Simulation summary

HSE06 predicts that Al3B5P8 (space group Pmm2) has a calculated smallest direct gap of 1.606 eV.

HSE06@PBE gives PdBrCl (space group Cc) a calculated smallest direct gap of 2.423 eV.